At the HISS level, interstitial H near the interface of nitrided SiO2 on 4H-SiC(11-20) (5.5 Å from interface 1 in a-SiO2, bonded to 1 O for q = +1 and to 1 Si for q = -1) (remark: one site in one model; shallow levels aren't counted; its depth differs with its charge) shows a thermodynamically stable charge state with EF at the 4H-SiC valence band maximum of 1 e and a stable charge state at the CBM of 4H-SiC of -1 e.